Simulation summary

Mg3IrAu2 [P4/mmm]; LDA (remark: doubtful: it includes the strain energy of another functional's geometry); ΔEf -0.5 eV/atom